Computed values

MnAg4Te4 [I-42m, No. 121] was studied in r²SCAN+rVV10, where its 5p-projected electron count per Te site in the occupied bands equals 4.7 and its occupied Te 5p band centre relative to EF equals -2.55 eV.

MoZn2MgN4 [I-42m, No. 121] was studied in r²SCAN, where its 3d-projected electron count per Zn site in the occupied bands equals 9.9, its barycentre of the filled part of the Zn 3d band referenced to the valence band edge Ev equals -5.52 eV, its 4d-projected electron count per Mo site in the occupied bands equals 3.8, its barycentre of the filled part of the Mo 4d band referenced to the valence band edge Ev equals -3.74 eV, its 2p-projected electron count per N site in the occupied bands equals 4.5 and its barycentre of the filled part of the N 2p band referenced to the valence band edge Ev equals -2.55 eV.

HfYGe [I4/mmm, No. 139] was studied in r²SCAN, where its 4p-projected electron count per Ge site in the occupied bands equals 3.2 and its occupied Ge 4p band centre relative to EF equals -2.49 eV.

thorium(IV) phosphide (Th3P4) [I-43d, No. 220] was studied in r²SCAN, where its 6d-projected electron count per Th site in the occupied bands equals 2.5, its 5f-projected electron count per Th site in the occupied bands equals 0.6, its barycentre of the filled part of the Th 5f band referenced to the valence band edge Ev equals -1.45 eV, its 3p-projected electron count per P site in the occupied bands equals 3.6 and its barycentre of the filled part of the P 3p band referenced to the valence band edge Ev equals -2.07 eV.

Within r²SCAN, NbRuIrZn [F-43m] is found to have a 3d-projected electron count per Zn site in the occupied bands of 10 and an occupied Zn 3d band centre relative to EF of -7.68 eV.

C8H24AsGaSi2 [P-1, No. 2] was studied in r²SCAN+rVV10, where its 4s-projected electron count per As site in the occupied bands equals 1.4, its barycentre of the filled part of the As 4s band referenced to the valence band edge Ev equals -9.73 eV, its 4p-projected electron count per As site in the occupied bands equals 3.8, its barycentre of the filled part of the As 4p band referenced to the valence band edge Ev equals -1.58 eV, its 1s-projected electron count per H site in the occupied bands equals 0.6 and its barycentre of the filled part of the H 1s band referenced to the valence band edge Ev equals -4.73 eV.

Within r²SCAN, Mg3K2F8 [C2/m, No. 12] is found to have a 3p-projected electron count per K site in the occupied bands of 6.0, a barycentre of the filled part of the K 3p band referenced to the valence band edge Ev of -9.08 eV, a 2p-projected electron count per F site in the occupied bands of 5.8 and a barycentre of the filled part of the F 2p band referenced to the valence band edge Ev of -1.13 eV.

Within r²SCAN, Pt3NiFe2 [Cmmm, No. 65] is found to have a 3d-projected electron count per Fe site in the occupied bands of 6.4, an occupied Fe 3d band centre relative to EF of -3.83 eV, a 3d-projected electron count per Ni site in the occupied bands of 8.8, an occupied Ni 3d band centre relative to EF of -2.09 eV, a 5d-projected electron count per Pt site in the occupied bands of 9.0 and an occupied Pt 5d band centre relative to EF of -3.91 eV.

AlMnV [P4/nmm, No. 129] was studied in r²SCAN, where its 3d-projected electron count per V site in the occupied bands equals 3.9, its occupied V 3d band centre relative to EF equals -1.47 eV, its 3d-projected electron count per Mn site in the occupied bands equals 5.8, its occupied Mn 3d band centre relative to EF equals -2.45 eV, its 3p-projected electron count per Al site in the occupied bands equals 2.4 and its occupied Al 3p band centre relative to EF equals -3.97 eV.

GaIn4S6 [Cc, No. 9] was studied in r²SCAN+rVV10, where its 3p-projected electron count per S site in the occupied bands equals 4.6 and its occupied S 3p band centre relative to EF equals -3.88 eV.

Within r²SCAN, La4FeIn [Immm] is found to have a 5d-projected electron count per La site in the occupied bands of 2.3, an occupied La 5d band centre relative to EF of -1.36 eV, a 4f-projected electron count per La site in the occupied bands of 0.1, an occupied La 4f band centre relative to EF of -1.02 eV, a 3d-projected electron count per Fe site in the occupied bands of 6.7 and an occupied Fe 3d band centre relative to EF of -2.32 eV.

Within r²SCAN, LaMgAg [P-6m2] is found to have a 5d-projected electron count per La site in the occupied bands of 2.7, an occupied La 5d band centre relative to EF of -1.41 eV, a 4f-projected electron count per La site in the occupied bands of 0.1, an occupied La 4f band centre relative to EF of -1.04 eV, a 4d-projected electron count per Ag site in the occupied bands of 9.8 and an occupied Ag 4d band centre relative to EF of -4.89 eV.